First-principles data

cerium copper magnesium sulfide (CeCuMgS₃) (space group P2₁/m)
functional: r2SCAN meta-GGA
heat of formation: -1.6 eV per atom

lithium strontium cobalt nitride (LiSr₂Co₂N₃) (space group C2/c)
functional: r2SCAN meta-GGA
heat of formation: -0.6 eV per atom

Pd-Cu-Ga compound Pd₃Cu₂Ga₄ (space group C2/m)
functional: r2SCAN meta-GGA
heat of formation: -0.4 eV per atom

scandium chromium bromide (ScCrBr₆) (space group P3̄1c)
functional: r2SCAN+U+rVV10
heat of formation: -1.5 eV per atom

cesium barium calcium bromide (Cs₂BaCaBr₆) (space group Pmmn)
functional: r2SCAN+rVV10
heat of formation: -2.2 eV per atom

cesium thallium telluride (Cs₃Tl₂Te₄) (space group C2/c)
functional: r2SCAN+rVV10
heat of formation: -0.8 eV per atom

copper iron oxide (Cu₃FeO₆) (space group Cmmm)
functional: r2SCAN+U
heat of formation: -0.8 eV per atom

Ta-Pd-Cu compound TaPd₆Cu (space group P4/mmm)
functional: r2SCAN meta-GGA
heat of formation: -0.3 eV per atom

Pd₂TeSe₃ (space group C2/m)
functional: r2SCAN+rVV10
heat of formation: -0.3 eV per atom

elpasolite Rb2KScF6 (space group Fm-3m)
functional: r2SCAN meta-GGA
heat of formation: -3.6 eV per atom

La5Ga2 (space group C2/c)
functional: r2SCAN meta-GGA
heat of formation: -0.4 eV per atom

cobalt nickel phosphide (Co₃NiP₂) (space group Pmc2₁)
functional: r2SCAN meta-GGA
heat of formation: -0.4 eV per atom

W-Mo compound WMo₂ (space group Cmcm)
functional: r2SCAN meta-GGA
heat of formation: 0.0 eV per atom

Fe₆Co₂CaSr₇O₂₄ (space group Amm2)
functional: r2SCAN+U
heat of formation: -2.1 eV per atom

lanthanum cobalt indium silicide (La₃CoIn₃Si₂) (space group P6̄2m)
functional: r2SCAN meta-GGA
heat of formation: -0.6 eV per atom

ScNb2Ga4 (space group I4/mmm)
functional: r2SCAN meta-GGA
heat of formation: -0.5 eV per atom

La-Fe-Bi compound La₆FeBi₂ (space group P6̄2m)
functional: r2SCAN+rVV10
heat of formation: -0.5 eV per atom

La-Zn-Ga-Al compound LaZnGaAl₂ (space group I4̄m2)
functional: r2SCAN meta-GGA
heat of formation: -0.5 eV per atom

HgFeAsO (space group P4/nmm)
functional: r2SCAN meta-GGA
heat of formation: -0.3 eV per atom

NHS₂O₄Cl₂ (space group P2₁/c)
functional: r2SCAN+rVV10
heat of formation: -0.8 eV per atom

Na2CaP2S6·8H2O (space group C2/c)
functional: r2SCAN+rVV10
heat of formation: -1.1 eV per atom

ZrOsSi (space group Pnma)
functional: r2SCAN meta-GGA
heat of formation: -0.9 eV per atom

Ta-V-Rh compound Ta₂VRh (space group Ama2)
functional: r2SCAN meta-GGA
heat of formation: -0.3 eV per atom

BaSc2Bi2O (space group P4/mmm)
functional: r2SCAN+rVV10
heat of formation: -1.8 eV per atom

strontium yttrium bromide (SrYBr₅) (space group P2₁/m)
functional: r2SCAN+rVV10
heat of formation: -2.2 eV per atom

calcium indium gallium fluoride (Ca₂InGaF₈) (space group P2/m)
functional: r2SCAN meta-GGA
heat of formation: -3.3 eV per atom

Cs2SeCl2F4 (space group I4/mmm)
functional: r2SCAN+rVV10
heat of formation: -2.1 eV per atom

yttrium gold silicide (YAuSi) (space group Pmmm)
functional: r2SCAN meta-GGA
heat of formation: -0.9 eV per atom

CsRb2VCl6 (space group P21/m)
functional: r2SCAN+U+rVV10
heat of formation: -2.0 eV per atom

Na₈GeO₆ (space group P6₃cm)
functional: r2SCAN meta-GGA
heat of formation: -1.6 eV per atom

rubidium manganese neptunium oxide (RbMnNpO₆) (space group P312)
functional: r2SCAN meta-GGA
heat of formation: -2.3 eV per atom

Pr2CuO4 (space group Cmce)
functional: r2SCAN+U
heat of formation: -2.8 eV per atom